{"formula": "Ti3NiS6", "sg": "R-3", "case": "(11-20) surface, 8.6 Å film", "xc": "DFT (r2SCAN)", "E_vac − EF [eV]": 5.5}
{"formula": "TaMoS3Se", "sg": "#8", "case": "2D sheet, number of layers: 1", "xc": "HISS", "remark": "doubtful", "E_vac − EF [eV]": 6.1}
{"formula": "YSc2Cu", "case": "(110) slab, approximately 8 Å thick, indexed in the ordered unit cell, with Li on the outermost Sc sites", "xc": "hybrid DFT (HSE06)", "E_vac − EF [eV]": 3.0}
{"formula": "(10-10)-oriented TaAu5 surface", "sg": "#189", "case": "12.8 Å thick", "xc": "DFT (r2SCAN)", "E_vac − EF [eV]": 5.2}
{"formula": "(1 0 0)-oriented FePt3Ga surface", "sg": "#15", "case": "8.7 Å thick", "xc": "hybrid DFT (HSE06)", "E_vac − EF [eV]": 5.0}
{"formula": "(1 0 0)-oriented ordered In0.5Ga0.5S0.5Se0.5 surface", "sg": "#10", "case": "14.2 Å thick", "xc": "hybrid DFT (HSE06)", "remark": "doubtful", "E_vac − EF [eV]": 5.5}
{"formula": "(0 0 1)-oriented V2MoO6 surface", "sg": "#136", "case": "8.2 Å thick", "xc": "DFT (r2SCAN)", "E_vac − EF [eV]": 4.3}
{"formula": "(1 0 0)-oriented RuRh2Pt surface", "sg": "#119", "case": "7.6 Å thick", "xc": "TM", "E_vac − EF [eV]": 5.3}
{"formula": "(11-20)-oriented Co2AgCu surface", "sg": "#160", "case": "5.2 Å thick", "xc": "hybrid DFT (HSE06)", "remark": "doubtful: the cells may be in different spin or electronic states, so their differences needn't come from the stated change", "E_vac − EF [eV]": 4.2}
{"formula": "(10-10)-oriented Y3RhGa3Si2 surface", "sg": "#189", "case": "5.9 Å thick", "xc": "DFT (r2SCAN)", "E_vac − EF [eV]": 3.3}
{"formula": "(1 0 0)-oriented CaCuAl surface", "sg": "#62", "case": "10.5 Å thick", "xc": "r2SCAN+D3(BJ)-ATM", "E_vac − EF [eV]": 3.9}
{"formula": "(1 0 0)-oriented V5Ru2 surface", "sg": "#12", "case": "9.3 Å thick", "xc": "rVV10", "E_vac − EF [eV]": 4.2}
{"formula": "(1 0 0)-oriented Ti5Au2Al surface", "sg": "#139", "case": "8.0 Å thick", "xc": "hybrid DFT (HSE06)", "E_vac − EF [eV]": 4.0}
{"formula": "(1 1 0)-oriented WPd5Cu4 surface", "sg": "#123", "case": "3.9 Å thick", "xc": "DFT-PBEsol", "E_vac − EF [eV]": 5.0}
{"formula": "(1 0 0)-oriented TiAgAl2 surface", "sg": "#119", "case": "3.9 Å thick", "xc": "PBEsol+SOC", "E_vac − EF [eV]": 4.0}
{"formula": "(0 0 1)-oriented Pd2Ni surface", "sg": "#71", "case": "12.2 Å thick", "xc": "SOGGA", "E_vac − EF [eV]": 4.6}
{"formula": "(1 0 0)-oriented Ti2Ni2Al surface", "sg": "#127", "case": "13.4 Å thick", "xc": "DFT (r2SCAN)", "E_vac − EF [eV]": 3.9}
{"formula": "(1 0 0)-oriented Fe4Ni5 surface", "sg": "#139", "case": "11.3 Å thick", "xc": "hybrid DFT (HSE06)", "E_vac − EF [eV]": 4.1}
{"formula": "(1 0 1)-oriented Ti4IrAu surface", "sg": "#123", "case": "11.6 Å thick", "xc": "vdW-DF-C09", "E_vac − EF [eV]": 2.9}
{"formula": "Pt4Pd5Zn4", "case": "(110) slab, approximately 14 Å thick, indexed in the ordered unit cell, with Ni on the outermost Pt sites", "xc": "DFT-PBEsol", "E_vac − EF [eV]": 4.7}
{"formula": "(0 0 1)-oriented Ti2IrGe2 surface", "sg": "#12", "case": "8.4 Å thick", "xc": "DFT (r2SCAN)", "E_vac − EF [eV]": 4.2}
{"formula": "Ti3Nb2Al2", "sg": "R-3m", "case": "(10-11) surface, 7.6 Å film", "xc": "rev-vdW-DF2", "E_vac − EF [eV]": 3.8}
{"formula": "(11-20)-oriented CoOsF6 surface", "sg": "#148", "case": "7.8 Å thick", "xc": "DFT-PBEsol", "E_vac − EF [eV]": 6.7}
{"formula": "(1 1 0)-oriented Sr3Bi2O surface", "sg": "#63", "case": "11.3 Å thick", "xc": "hybrid DFT (HSE06)", "remark": "doubtful", "E_vac − EF [eV]": 2.1}